Calculated properties

crystal  space group  case  method  remark  energy relative to zinc blende [meV atom⁻¹]
wurtzite cadmium sulfide  #186  -  TPSS  doubtful: it includes the strain energy of another functional's geometry  -3.58
hexagonal GaP (gallium phosphide)  #194  -  PBE  doubtful: it includes the strain energy of another functional's geometry  408.4
body-centered tetragonal zinc oxide  -  -  rigid-ion Morse (force field)  doubtful: it includes the strain energy of another functional's geometry  11.67
wurtzite ZnSe  P63mc  -  PBE  -  4.70
rock-salt indium arsenide  #225  -  LDA  doubtful: it includes the strain energy of another functional's geometry  128.1
hexagonal ordered Sn<sub>0.5</sub>Ge<sub>0.5</sub>  #186  -  GFN1-xTB (tight binding)  -  19.19
rock-salt indium nitride  -  unrelaxed symmetry: Cmcm  PBE+D3  doubtful: it includes the strain energy of another functional's geometry  172.8
hexagonal ZnTe (zinc telluride)  #181  -  PW91  doubtful: it includes the strain energy of another functional's geometry  142.3
wurtzite aluminum arsenide  -  -  GFN1-xTB (tight binding)  -  -0.56
hexagonal GaAs (gallium arsenide)  #194  -  PBE  doubtful: it includes the strain energy of another functional's geometry  355.6
rock-salt indium phosphide  #225  -  GFN1-xTB (tight binding)  -  -5.68
hexagonal SiC (silicon carbide)  #194  -  PBE  doubtful: it includes the strain energy of another functional's geometry  820.0
wurtzite magnesium selenide  #186  -  PET-OMat-S (machine-learned potential)  -  -4.09
hexagonal zinc sulfide  -  -  PBE  -  2.92
wurtzite beryllium telluride  -  -  LDA  doubtful: it includes the strain energy of another functional's geometry  4.48
hexagonal AlN (aluminum nitride)  #187  -  PBE  -  801.8
hexagonal BP (boron phosphide)  #194  -  r²SCAN  doubtful: it includes the strain energy of another functional's geometry  1339
rock-salt mercuric oxide  #225  -  PBE  -  46.61
B8 beryllium sulfide  -  -  LDA  doubtful: it includes the strain energy of another functional's geometry  385.8
rock-salt cadmium telluride  -  -  SevenNet-0 (machine-learned potential)  -  172.2
cubic AlSb (aluminum antimonide)  #205  -  TPSS  -  96.48